Relaxed structures from a DFT study of B on Si's site at the Si core of the 90° Shockley partial in SiC (F-43m)

They can include metastable forms and reference structures, such as a clean host or a free molecule. Learned potentials proposed many of the starting structures, and made any amorphous part.

The defect in the dipole's cell (BC288Si287, charge +1), relaxed in r2SCAN:
576
Lattice="15.0888 -15.1411 0.0158 16.9147 15.1411 -0.0209 0 0 12.3218" pbc="T T T"
C 15.712 -12.925 0.013
Si 17.458 -12.281 0.016
C 12.054 -10.413 0.012
C 17.395 -10.396 0.01
Si 13.835 -9.776 0.011
C 8.443 -7.881 0.018
C 13.822 -7.879 0.006
Si 15.607 -7.252 0.005
C 20.928 -5.381 0.004
Si 22.701 -4.789 0.02
Si 6.608 -4.691 0.013
C 22.753 -2.903 0.021
C 27.847 -2.92 0.006
C 6.546 -2.786 0.01
Si 2.879 -2.196 0.015
C 2.626 -0.307 0.038
Si 0.813 0.323 0.007
Si 6.063 0.391 0.036
C 27.269 2.157 0.006
Si 29.044 2.83 -0.005
C 12.845 4.736 -0.002
C 18.151 4.734 -0.002
C 23.548 4.682 0.028
Si 25.351 5.33 0.005
Si 14.62 5.365 -0.003
Si 19.95 5.355 0.003
C 9.343 7.229 -0.004
C 14.629 7.244 0.002
C 19.968 7.256 0.002
Si 11.105 7.846 0.016
Si 16.397 7.883 -0.002
Si 21.758 7.889 0.007
C 11.082 9.708 0.045
C 16.363 9.771 -0.005
C 21.737 9.796 -0.002
Si 12.828 10.352 0.003
Si 18.128 10.408 -0.007
C 18.035 12.299 -0.013
Si 14.472 12.906 -0.017
Si 23.544 2.755 0.064
Si 24.524 -2.326 0.168
C 25.056 -0.502 0.605
C 26.591 -0.495 1.316
C 11.56 -0.21 1.392
Si 8.546 0.523 1.398
C 13.054 -12.935 1.548
C 20.031 -10.362 1.535
Si 16.504 -9.768 1.55
C 11.13 -7.885 1.548
C 16.491 -7.882 1.545
C 21.777 -7.882 1.538
Si 12.928 -7.251 1.548
Si 23.549 -7.298 1.547
Si 18.261 -7.248 1.544
C 18.292 -5.368 1.541
C 7.549 -5.299 1.55
C 12.964 -5.346 1.544
Si 20.067 -4.753 1.543
Si 9.366 -4.673 1.514
Si 14.772 -4.728 1.542
C 20.149 -2.87 1.536
C 14.876 -2.835 1.54
C 9.404 -2.745 1.461
Si 16.694 -2.205 1.534
Si 11.298 -2.125 1.477
C 22.17 -0.383 1.486
C 16.927 -0.319 1.519
Si 18.757 0.311 1.494
Si 30.175 0.312 1.513
Si 13.441 0.354 1.509
C 3.264 2.232 1.54
C 13.631 2.226 1.53
C 18.956 2.199 1.524
C 8.431 2.314 1.493
Si 20.793 2.803 1.53
Si 4.978 2.916 1.529
Si 10.228 2.882 1.514
Si 15.419 2.852 1.531
C 10.218 4.742 1.522
C 15.489 4.736 1.537
C 20.844 4.709 1.541
C 26.244 4.667 1.54
Si 6.694 5.407 1.511
Si 11.983 5.365 1.539
Si 17.272 5.368 1.536
C 17.289 7.259 1.539
C 22.666 7.252 1.55
Si 13.745 7.866 1.544
Si 19.071 7.891 1.539
C 13.713 9.744 1.546
C 19.043 9.789 1.536
Si 15.462 10.393 1.536
Si 20.824 10.431 1.537
C 15.373 12.279 1.524
Si 17.111 12.93 1.525
C 16.892 14.822 1.521
Si 14.814 -12.293 1.553
C 14.738 -10.404 1.55
Si 11.131 -9.804 1.553
Si 7.543 -7.235 1.56
C 23.544 -5.451 1.556
Si 25.293 -4.841 1.622
C 3.833 -2.808 1.559
Si 21.925 -2.274 1.55
Si 26.966 -2.331 1.554
Si 5.618 -2.147 1.573
C 5.356 -0.251 1.619
Si 3.479 0.35 1.57
Si 26.269 2.726 1.552
Si 22.653 5.327 1.567
C 11.984 7.228 1.552
C 25.264 -2.998 1.713
C 24.383 2.106 1.655
Si 23.919 0.231 1.867
Si 8.591 -2.137 3.039
C 9.088 -0.291 2.953
C 29.281 -0.337 3.013
Si 21.338 0.267 3.015
Si 27.403 0.264 2.963
Si 10.86 0.373 3.046
C 7.579 4.808 3.048
C 15.716 -12.925 3.092
Si 17.462 -12.282 3.099
C 12.051 -10.421 3.09
C 17.395 -10.4 3.09
Si 13.833 -9.779 3.089
Si 19.147 -9.755 3.086
C 8.442 -7.884 3.097
C 13.822 -7.883 3.086
C 19.132 -7.886 3.083
Si 15.607 -7.254 3.085
Si 20.895 -7.272 3.08
Si 10.237 -7.233 3.086
C 15.644 -5.363 3.081
C 20.904 -5.417 3.083
C 10.255 -5.302 3.074
Si 22.671 -4.848 3.089
Si 12.073 -4.688 3.073
Si 17.431 -4.734 3.08
Si 6.651 -4.647 3.097
C 22.677 -3.022 3.086
C 27.85 -2.905 3.101
C 12.141 -2.77 3.062
C 17.533 -2.847 3.074
C 6.648 -2.671 3.099
Si 2.87 -2.198 3.093
Si 14.006 -2.19 3.072
Si 19.324 -2.224 3.073
C 2.632 -0.305 3.093
C 14.228 -0.304 3.07
C 19.541 -0.336 3.051
Si 0.824 0.325 3.074
Si 16.076 0.328 3.061
C 11.014 2.241 3.07
C 16.272 2.212 3.068
C 21.656 2.155 3.093
C 27.244 2.163 3.065
C 5.821 2.36 3.081
Si 18.081 2.84 3.067
Si 29.033 2.82 3.062
Si 12.791 2.861 3.076
Si 7.567 2.972 3.055
C 12.844 4.734 3.08
C 18.154 4.734 3.074
C 23.545 4.681 3.128
Si 25.352 5.326 3.087
Si 9.349 5.385 3.066
Si 14.618 5.364 3.079
Si 19.954 5.356 3.08
C 9.343 7.238 3.074
C 14.628 7.243 3.082
C 19.976 7.263 3.079
Si 11.109 7.842 3.098
Si 16.396 7.883 3.079
Si 21.77 7.902 3.086
C 11.092 9.694 3.126
C 16.361 9.77 3.076
C 21.762 9.829 3.078
Si 12.828 10.356 3.092
Si 18.125 10.406 3.074
C 18.03 12.297 3.066
Si 14.467 12.916 3.056
Si 6.004 0.515 3.232
Si 23.532 2.755 3.184
Si 24.358 -2.35 3.265
C 23.844 -0.515 3.73
Si 8.105 0.518 4.306
C 22.302 -0.504 4.401
C 26.735 -0.381 4.548
C 13.04 -12.938 4.624
Si 14.808 -12.298 4.631
C 14.734 -10.407 4.631
C 20.029 -10.36 4.636
Si 11.149 -9.78 4.631
Si 16.502 -9.771 4.63
C 11.139 -7.871 4.624
C 16.488 -7.885 4.626
C 21.779 -7.878 4.622
Si 18.258 -7.252 4.623
Si 23.55 -7.288 4.633
Si 7.543 -7.236 4.638
Si 12.932 -7.24 4.622
C 18.287 -5.374 4.621
C 23.547 -5.434 4.64
C 7.549 -5.303 4.636
C 12.965 -5.337 4.612
Si 20.061 -4.766 4.621
Si 9.364 -4.671 4.628
Si 14.771 -4.724 4.616
C 20.134 -2.893 4.617
C 3.811 -2.831 4.628
C 14.873 -2.833 4.608
C 9.4 -2.738 4.628
Si 21.907 -2.331 4.608
Si 26.961 -2.274 4.631
Si 5.577 -2.15 4.637
Si 16.69 -2.203 4.61
Si 11.291 -2.148 4.638
C 16.913 -0.316 4.601
Si 13.42 0.344 4.634
Si 18.73 0.316 4.591
Si 30.155 0.31 4.573
C 3.254 2.231 4.629
C 13.633 2.222 4.614
C 18.942 2.204 4.61
C 8.439 2.325 4.566
Si 15.421 2.849 4.612
Si 20.772 2.818 4.617
Si 26.339 2.806 4.637
Si 4.972 2.917 4.634
Si 10.197 2.908 4.607
C 15.491 4.735 4.617
C 20.837 4.719 4.625
C 26.279 4.711 4.622
C 10.216 4.766 4.608
Si 22.646 5.338 4.648
Si 6.696 5.408 4.602
Si 11.985 5.373 4.624
Si 17.274 5.365 4.616
C 11.988 7.235 4.636
C 17.289 7.256 4.618
C 22.663 7.258 4.631
Si 13.749 7.868 4.625
Si 19.07 7.886 4.619
C 13.718 9.741 4.626
C 19.038 9.78 4.614
Si 15.464 10.397 4.615
Si 20.815 10.42 4.617
C 15.372 12.286 4.603
Si 17.112 12.932 4.604
C 16.894 14.825 4.588
Si 25.303 -4.829 4.681
C 25.28 -2.977 4.737
C 5.17 -0.282 4.693
C 11.562 -0.264 4.66
Si 3.419 0.338 4.654
C 24.557 2.141 4.74
Si 24.988 0.257 4.953
C 7.82 -0.286 5.987
Si 21.509 0.259 6.043
Si 19.333 -2.22 6.147
Si 8.319 -2.144 6.106
C 14.284 -0.311 6.147
C 19.623 -0.338 6.094
C 29.365 -0.339 6.129
Si 16.085 0.326 6.141
Si 27.568 0.263 6.082
C 21.687 2.157 6.134
Si 7.585 2.94 6.12
C 7.579 4.792 6.133
Si 9.345 5.39 6.149
C 18.034 12.299 6.148
Si 14.473 12.908 6.144
C 15.71 -12.925 6.175
Si 17.456 -12.282 6.179
C 12.054 -10.413 6.173
C 17.395 -10.396 6.172
Si 13.835 -9.773 6.172
Si 19.146 -9.739 6.169
C 8.443 -7.881 6.179
C 13.821 -7.875 6.166
C 19.137 -7.868 6.165
Si 20.907 -7.252 6.163
Si 10.24 -7.241 6.166
Si 15.606 -7.249 6.165
C 15.641 -5.358 6.161
C 20.928 -5.381 6.165
C 10.271 -5.326 6.154
Si 22.703 -4.79 6.181
Si 6.6 -4.699 6.176
Si 12.087 -4.709 6.158
Si 17.43 -4.731 6.159
C 22.754 -2.904 6.182
C 27.848 -2.917 6.167
C 6.526 -2.805 6.173
C 12.188 -2.814 6.152
C 17.532 -2.841 6.153
Si 2.877 -2.196 6.178
Si 14.028 -2.194 6.153
C 2.623 -0.307 6.202
Si 0.813 0.323 6.17
Si 6.047 0.363 6.197
C 16.275 2.212 6.151
C 27.269 2.158 6.167
C 5.874 2.257 6.154
C 11.072 2.347 6.153
Si 18.078 2.844 6.15
Si 23.543 2.755 6.224
Si 29.044 2.831 6.156
Si 12.826 2.901 6.157
C 18.152 4.734 6.158
C 23.548 4.682 6.189
C 12.867 4.765 6.162
Si 25.351 5.33 6.166
Si 14.631 5.38 6.16
Si 19.949 5.354 6.164
C 9.342 7.24 6.156
C 14.637 7.256 6.164
C 19.966 7.253 6.162
Si 11.106 7.853 6.178
Si 16.402 7.889 6.159
Si 21.756 7.886 6.168
C 11.083 9.714 6.206
C 16.365 9.775 6.156
C 21.732 9.789 6.159
Si 12.829 10.355 6.165
Si 18.129 10.409 6.155
Si 24.524 -2.326 6.329
Si 10.913 0.504 6.291
C 25.057 -0.502 6.766
Si 8.823 0.508 7.345
C 26.591 -0.494 7.477
C 9.411 -2.728 7.617
C 22.168 -0.383 7.645
C 8.451 2.319 7.637
C 13.054 -12.934 7.71
Si 14.814 -12.293 7.715
C 14.738 -10.403 7.711
C 20.032 -10.367 7.697
Si 11.131 -9.803 7.714
Si 16.504 -9.768 7.711
C 11.13 -7.883 7.709
C 16.49 -7.881 7.706
C 21.777 -7.882 7.7
Si 23.549 -7.297 7.712
Si 7.545 -7.233 7.721
Si 12.928 -7.247 7.709
Si 18.26 -7.247 7.704
C 18.291 -5.366 7.701
C 23.545 -5.45 7.719
C 7.552 -5.297 7.71
C 12.962 -5.341 7.707
Si 20.067 -4.752 7.703
Si 9.368 -4.661 7.673
Si 14.77 -4.725 7.703
C 20.147 -2.868 7.695
C 3.829 -2.813 7.721
C 14.874 -2.832 7.7
Si 21.924 -2.274 7.71
Si 26.967 -2.33 7.715
Si 16.694 -2.202 7.693
Si 5.612 -2.148 7.737
Si 11.339 -2.144 7.685
C 11.758 -0.293 7.747
C 16.93 -0.316 7.676
Si 3.485 0.345 7.736
Si 13.502 0.332 7.707
Si 18.758 0.312 7.652
Si 30.177 0.313 7.676
C 3.263 2.23 7.701
C 13.649 2.221 7.694
C 18.958 2.2 7.684
Si 26.269 2.727 7.713
Si 20.794 2.804 7.691
Si 4.982 2.905 7.687
Si 10.204 2.95 7.685
Si 15.427 2.853 7.695
C 15.496 4.738 7.699
C 20.845 4.71 7.702
C 26.244 4.667 7.701
C 10.222 4.794 7.698
Si 22.654 5.328 7.728
Si 6.696 5.406 7.673
Si 11.991 5.383 7.701
Si 17.276 5.37 7.698
C 11.99 7.243 7.714
C 17.291 7.26 7.7
C 22.668 7.253 7.711
Si 13.75 7.874 7.705
Si 19.072 7.891 7.701
C 13.716 9.75 7.708
C 19.043 9.788 7.698
Si 15.465 10.396 7.697
Si 20.822 10.429 7.698
C 15.374 12.282 7.686
Si 17.113 12.931 7.687
C 16.896 14.823 7.686
Si 25.294 -4.84 7.784
C 5.344 -0.259 7.792
C 24.383 2.107 7.816
C 25.265 -2.997 7.874
Si 23.918 0.231 8.027
C 9.117 -0.275 9.077
Si 27.403 0.264 9.125
Si 13.833 -9.779 9.25
Si 19.148 -9.757 9.245
C 13.822 -7.883 9.246
C 19.132 -7.886 9.244
Si 15.606 -7.253 9.245
Si 20.895 -7.272 9.241
Si 10.237 -7.23 9.246
C 15.644 -5.362 9.241
C 20.904 -5.417 9.244
C 10.258 -5.297 9.234
Si 12.079 -4.692 9.25
Si 17.43 -4.733 9.24
C 22.676 -3.022 9.247
C 17.532 -2.845 9.235
Si 14.024 -2.188 9.244
Si 19.324 -2.223 9.233
Si 8.608 -2.104 9.193
C 19.542 -0.334 9.212
C 29.281 -0.336 9.174
Si 0.83 0.325 9.24
Si 16.107 0.326 9.238
Si 21.338 0.268 9.176
C 11.021 2.24 9.211
C 16.284 2.213 9.233
C 27.244 2.163 9.226
C 5.83 2.347 9.238
Si 18.087 2.842 9.23
Si 29.033 2.82 9.223
Si 12.795 2.859 9.227
Si 7.579 2.954 9.18
C 12.848 4.736 9.239
C 18.158 4.736 9.236
C 7.581 4.803 9.207
Si 25.352 5.328 9.248
Si 9.348 5.388 9.239
Si 14.62 5.365 9.238
Si 19.957 5.358 9.242
C 9.342 7.242 9.246
C 14.63 7.245 9.243
C 19.977 7.265 9.24
Si 16.398 7.884 9.24
Si 21.772 7.904 9.246
C 16.362 9.771 9.237
C 21.765 9.83 9.238
Si 18.126 10.407 9.235
C 18.032 12.298 9.229
Si 14.467 12.916 9.218
C 15.718 -12.925 9.255
Si 17.465 -12.284 9.259
C 12.051 -10.421 9.251
C 17.396 -10.401 9.251
C 8.443 -7.882 9.259
Si 22.671 -4.848 9.251
Si 6.656 -4.64 9.257
C 27.85 -2.904 9.263
C 12.161 -2.784 9.261
C 6.654 -2.668 9.258
Si 2.873 -2.199 9.255
C 2.642 -0.306 9.264
C 14.299 -0.306 9.258
Si 10.892 0.36 9.272
C 21.656 2.156 9.254
Si 23.532 2.756 9.345
C 23.546 4.682 9.289
Si 11.109 7.844 9.261
C 11.092 9.696 9.289
Si 12.828 10.357 9.254
Si 24.357 -2.35 9.426
Si 6.037 0.5 9.387
C 23.843 -0.515 9.89
Si 8.144 0.528 10.425
C 22.302 -0.504 10.562
C 26.734 -0.382 10.709
Si 30.154 0.31 10.734
C 8.439 2.328 10.716
C 16.894 14.824 10.75
C 13.04 -12.938 10.785
Si 14.808 -12.298 10.792
C 14.734 -10.407 10.791
C 20.031 -10.362 10.795
Si 11.149 -9.78 10.792
Si 16.502 -9.771 10.79
C 11.14 -7.871 10.785
C 16.488 -7.885 10.786
C 21.779 -7.881 10.783
Si 18.257 -7.252 10.783
Si 23.549 -7.288 10.798
Si 7.545 -7.233 10.799
Si 12.934 -7.245 10.785
C 18.286 -5.374 10.782
C 23.546 -5.434 10.804
C 7.554 -5.297 10.796
C 12.97 -5.346 10.781
Si 20.06 -4.766 10.781
Si 25.302 -4.829 10.843
Si 9.37 -4.663 10.787
Si 14.775 -4.727 10.781
C 20.134 -2.893 10.778
C 3.818 -2.827 10.789
C 14.883 -2.837 10.779
C 9.412 -2.729 10.79
Si 21.906 -2.33 10.769
Si 26.96 -2.274 10.792
Si 5.589 -2.152 10.795
Si 16.698 -2.203 10.776
Si 11.305 -2.12 10.826
C 16.933 -0.317 10.776
Si 3.437 0.339 10.822
Si 13.455 0.348 10.791
Si 18.74 0.316 10.76
C 3.261 2.23 10.79
C 13.637 2.224 10.772
C 18.946 2.205 10.774
Si 20.775 2.819 10.779
Si 26.339 2.806 10.798
Si 4.979 2.916 10.782
Si 10.207 2.86 10.762
Si 15.424 2.851 10.771
C 10.222 4.735 10.777
C 15.491 4.735 10.778
C 20.839 4.72 10.786
C 26.279 4.712 10.783
Si 22.647 5.34 10.81
Si 6.699 5.403 10.756
Si 11.981 5.363 10.78
Si 17.274 5.367 10.777
C 11.986 7.227 10.796
C 17.289 7.256 10.779
C 22.665 7.261 10.792
Si 13.747 7.864 10.784
Si 19.071 7.887 10.78
C 13.717 9.738 10.787
C 19.04 9.782 10.775
Si 15.463 10.395 10.776
Si 20.819 10.422 10.776
C 15.372 12.285 10.764
Si 17.112 12.931 10.765
C 25.279 -2.977 10.899
C 5.208 -0.282 10.867
C 11.576 -0.212 10.921
C 24.557 2.141 10.901
Si 24.988 0.257 11.113
C 7.991 -0.26 12.191
Si 21.512 0.259 12.206
Si 27.567 0.263 12.243
Si 19.146 -9.739 12.326
C 19.137 -7.868 12.324
Si 20.906 -7.253 12.322
Si 10.241 -7.242 12.327
C 15.644 -5.361 12.324
C 10.272 -5.327 12.315
Si 12.09 -4.713 12.32
Si 17.432 -4.733 12.322
C 12.194 -2.82 12.317
C 17.537 -2.844 12.318
Si 8.355 -2.154 12.275
Si 14.032 -2.198 12.317
Si 19.336 -2.221 12.31
C 14.283 -0.312 12.317
C 19.63 -0.338 12.26
C 29.363 -0.34 12.289
Si 16.089 0.323 12.309
B 11.256 0.552 12.308
C 11.046 2.15 12.303
C 16.271 2.211 12.314
C 21.688 2.157 12.296
C 5.879 2.266 12.317
Si 18.078 2.843 12.312
Si 7.587 2.944 12.258
Si 12.802 2.868 12.309
C 7.58 4.788 12.295
Si 9.349 5.374 12.304
